Calculated properties

Calculations on YMn2Si2 in I4/mmm with r2SCAN meta-GGA yield an E_form of -0.63 eV/atom. With r2SCAN meta-GGA, we obtain for tetragonal Zn2TeSe in I-42d an E_form of -0.69 eV/atom. With DFT (PBEsol), we obtain for tetragonal Pd2MnAl in I4/mmm an E_form of -0.53 eV/atom. Calculations on cubic lead hafnate in Pm-3m with HSE06 hybrid DFT yield an E_form of -2.52 eV/atom. With r2SCAN+rVV10, we obtain for NbO2F in Cc an E_form of -3.09 eV/atom. With r2SCANh, we obtain for tetragonal TiS2 (titanium disulfide) in I4_1md (non-spin-polarized) an E_form of -1.52 eV/atom. Experimentally, TiS2 (hexagonal, P-3m1) has a formation enthalpy of -407.1 kJ/mol (298 K). With r2SCAN+rVV10, we obtain for rhombohedral AlSe (aluminum monoselenide) in R3m an E_form of -0.82 eV/atom. Calculations on Mg2V4O9 in C2/c with r2SCAN+U yield an E_form of -2.64 eV/atom. Calculations on monoclinic AgAlSeS in Cc with HSEsol yield an E_form of -0.82 eV/atom. With r2SCAN+rVV10, we obtain for CaMgO2 in R-3m an E_form of -3.06 eV/atom. Calculations on ScGe in Cmcm with DFT (PBEsol) yield an E_form of -0.91 eV/atom. With r2SCAN meta-GGA, we obtain for tetragonal W4Mo5 in I4/mmm an E_form of 0.00 eV/atom. Calculations on hexagonal BaZn(BO3)F in P-6 with r2SCAN+rVV10 yield an E_form of -2.85 eV/atom. With r2SCAN meta-GGA, we obtain for rhombohedral Sc16TiGe15O56 in R-3m an E_form of -2.81 eV/atom. Calculations on chrysoberyl (beryllium aluminate) with r2SCAN meta-GGA yield an E_form of -3.24 eV/atom. Measurements on it find a formation enthalpy of -2301 kJ/mol (298 K). Calculations on orthorhombic GaSbSe3 in Cmc2_1 with r2SCAN+rVV10 yield an E_form of -0.46 eV/atom. With r2SCAN meta-GGA, we obtain for orthorhombic Pd3Pb2As in Cmc2_1 an E_form of -0.36 eV/atom. With r2SCAN meta-GGA, we obtain for monoclinic Si2(CN2)N2 in C2 (non-spin-polarized) an E_form of -0.78 eV/atom. Calculations on orthorhombic ScInS3 in Cmc2_1 with r2SCAN+rVV10 yield an E_form of -1.44 eV/atom. Calculations on TbPtSn in P-62m with r2SCAN meta-GGA yield an E_form of -1.20 eV/atom. Calculations on MgPt2Al in P4/mmm with r2SCAN meta-GGA yield an E_form of -1.03 eV/atom. With r2SCAN meta-GGA, we obtain for tetragonal SrAg9Ga2 in I4_1/amd an E_form of -0.11 eV/atom. With r2SCAN meta-GGA, we obtain for orthorhombic HfVTc in Imma an E_form of -0.41 eV/atom. Calculations on orthorhombic La2SnSb in Cmcm with r2SCAN meta-GGA yield an E_form of -1.21 eV/atom. With r2SCAN meta-GGA, we obtain for CdCrO4 in Cmcm an E_form of -1.72 eV/atom. With r2SCAN+U, we obtain for monoclinic NaCrW2O8 in P2/c an E_form of -2.28 eV/atom. Calculations on Zn3SeS2 in Cc with r2SCAN+rVV10 yield an E_form of -0.92 eV/atom. Calculations on cubic CuZr4Te8 in F-43m with r2SCAN meta-GGA yield an E_form of -0.95 eV/atom. With r2SCAN meta-GGA, we obtain for monoclinic LaSbS3 in P2_1/c an E_form of -1.37 eV/atom. Calculations on hexagonal Co3Ga in P6_3/mmc with r2SCAN meta-GGA yield an E_form of -0.01 eV/atom. With r2SCAN meta-GGA, we obtain for cubic Sm2Pt2O7 in Fd-3m an E_form of -2.18 eV/atom. Calculations on rock-salt SrO in Fm-3m (no spin) with r2SCAN meta-GGA yield an E_form of -2.98 eV/atom. In experiments on SrO (NaCl type, Fm-3m), the formation enthalpy is -592 kJ/mol (298 K).